| crystal | symmetry | system | functional | remark | result |
|---|---|---|---|---|---|
| rock-salt ScN | Fm-3m | Mg on Sc's site, in the growth that favours it most | r²SCAN with HSE06 band edges | - | energy of defect formation with the Fermi level at the gap centre 0.73 eV |
| AgGa(S<sub>0.625</sub>Se<sub>0.375</sub>)<sub>2</sub> | I-42d, #122 | random solid solution | DFT-HSE06 | - | bandgap calculated with spin–orbit coupling (SOC) 1.84 eV; calculated bandgap bowing coefficient b 0.29 eV |
| (0001)-oriented AgRuO<sub>3</sub> surface | R-3, #148 | Ag termination above 3 O | DFT-r2SCAN | - | scalar surface stress ½ Tr f (positive if tensile) -1.2 N/m |
| beta-silicon nitride | - | P<sub>Si</sub>-P<sub>Si</sub> associate | DFT-HSE06 | some electrons of P_Si–P_Si(-4) may be the host's own; P_Si–P_Si(-4) may not be converged | (4−/2−) transition level above the valence band 5.40 eV; (4−/2−) transition level below the conduction band 0.37 eV |
| CsLiCN2 | P2/c | - | DFT-r2SCAN | - | distance to the convex hull 51 meV per atom; cohesive energy (E<sub>coh</sub>) 4.50 eV/atom; density 3.70 g/cm³ |
| BaMnF<sub>4</sub> (barium manganese fluoride) | Cmc2<sub>1</sub>, #36 | (010)-oriented surface, F termination above F and Ba, from the bulk band edges | r²SCAN+U | - | electron affinity 1.6 eV |
| ordered Hf<sub>0.5</sub>Zr<sub>0.5</sub>O<sub>2</sub> | Pc, #7 | Al<sub>Zr</sub>-Al<sub>Zr</sub> associate, ordered mixed crystal | DFT-r2SCAN | - | metastable (2−/−) double acceptor level above the valence band 0.59 eV |
| BaCa(CO<sub>3</sub>)<sub>2</sub> (barium calcium carbonate) | P2<sub>1</sub>/m, #11 | point defect O<sub>i</sub> | DFT-HSE06 | further charges may be stable | (2−/0) transition level above the valence band 2.43 eV; (2−/0) transition level below the conduction band 4.29 eV |
| In<sub>3</sub>Se<sub>4</sub> | R-3m, #166 | point defect V<sub>Se</sub>[0], Wyckoff 6c, x = 0, y = 0, z = 0.13, selenium-rich | r²SCAN+rVV10 | - | unrelaxed formation energy E<sub>f</sub> 2.62 eV |
| CuPdSbS3 | P212121 | Sb vacancy | r²SCAN with HSE06 band edges | further charges may be stable | 0–0 transition energy for electron capture starting from charge state +1 0.84 eV; relaxation energy E<sub>rel</sub> (electron capture, initial charge +1) 0.52 eV |
| BaSi2O2N2 | Pbcn | O vacancy | r²SCAN with HSE06 band edges | further charges may be stable | (+/2+) double donor level above the valence band 2.06 eV; (+/2+) double donor level below the conduction band 2.38 eV; (0/+) donor level above the valence band 2.45 eV; (0/+) donor level below the conduction band 1.99 eV |
| (111)-oriented BaBi<sub>3</sub> surface | Pm-3m, #221 | BaBi<sub>3</sub> termination above BaBi<sub>3</sub> | r²SCAN+rVV10 | - | E<sub>vac</sub> − E<sub>F</sub> 3.4 eV |
| (0001)-oriented Ti<sub>2</sub>In<sub>2</sub>N surface | R-3m, #166 | In termination above Ti | DFT-r2SCAN | - | surface formation energy 0.8 J m⁻² |
| Zr2Ga | I4/mcm | (101) surface, ending in Zr over Ga | DFT-r2SCAN | - | E<sub>vac</sub> − E<sub>F</sub> 3.6 eV |
| Mn(AsF<sub>6</sub>)<sub>2</sub> (manganese(II) hexafluoroarsenate) | P-1, #2 | - | r²SCAN+U+rVV10 | - | volume per atom 12 A^3/atom |
| Ba<sub>2</sub>Y(CO<sub>3</sub>)<sub>2</sub>F<sub>3</sub> | Pbcn, #60 | point defect F<sub>O</sub>, 8d site (0.09, 0.48, 0.89) | DD-RSH-CAM | further charges may be stable | (−/+) transition level above the valence band 5.96 eV; (−/+) transition level below the conduction band 4.17 eV |
| (01-12)-oriented GdCuO<sub>2</sub> surface | R-3m, #166 | O termination above GdCu | DFT-r2SCAN | - | E<sub>SS</sub> − E<sub>V</sub> (filled surface states) 0.21 eV; scalar surface stress ½ Tr f (positive if tensile) 0.1 N/m |
| CaIn | Pm-3m | (110) surface, ending in CaIn over CaIn | DFT-r2SCAN | - | scalar surface stress ½ Tr f (positive if tensile) 1.4 N/m |
| Heusler Ni2MnSb | Fm-3m | (111) surface, ending in Ni over Sb and, on the other side, ending in Mn over Ni | DFT-r2SCAN | - | average surface formation energy 1.34 J m⁻²; average isotropic surface stress (positive = tensile) 1.1 N/m |
| C<sub>16</sub>H<sub>12</sub>N<sub>2</sub>O<sub>8</sub> | P-1, #2 | point defect Cl<sub>O</sub>, lattice site 2i, frac. coords [0.31, 0.17, 0.72] | r²SCAN+rVV10 with HSE06 band edges | - | unpaired-electron count n<sub>unp</sub> at a net charge of +1 0.00; unpaired-electron count n<sub>unp</sub> at a net charge of 0 1; unpaired-electron count n<sub>unp</sub> at a net charge of -1 0.00 |
| (010)-oriented Ba<sub>8</sub>IrPtAu<sub>2</sub> surface | P2/m, #10 | half a layer of Ba<sub>2</sub>Pt termination above Ba<sub>2</sub>Au | DFT-r2SCAN | - | surface formation energy 0.5 J m⁻² |
| ordered Hf<sub>0.25</sub>Zr<sub>0.75</sub>O<sub>2</sub> | I-42m, #121 | point defect Zr<sub>Hf</sub> | r²SCAN with HSE06 band edges | - | 0–0 transition energy for electron capture starting from charge state +2 4.20 eV; relaxation energy E<sub>rel</sub> (electron capture, initial charge +2) 3.39 eV; mean phonon energy of the q → q − 1 electron-capture transition with q = +2 67 meV; Huang–Rhys factor (lower bound) for electron capture in the +2 charge state 50.4; classical barrier for electron capture by multiphonon emission at a center of charge +2 0.05 eV |
| (110)-oriented stannite copper manganese tin selenide surface | - | MnSnSe<sub>2</sub> termination above Cu<sub>2</sub>Se<sub>2</sub> and, on the other side, Cu<sub>2</sub>Se<sub>2</sub> termination above MnSnSe<sub>2</sub> | DFT-r2SCAN | - | average surface formation energy 0.45 J m⁻²; average isotropic surface stress (positive = tensile) 0.5 N/m |
| ordered Hf<sub>0.75</sub>Zr<sub>0.25</sub>O<sub>2</sub> | P-1, #2 | point defect Al<sub>Hf</sub>, lattice site 2i, frac. coords [0.22, 0.21, 0.98] | r²SCAN with HSE06 band edges | - | (−/0) acceptor level above the valence band 1.11 eV; (−/0) acceptor level below the conduction band 4.40 eV |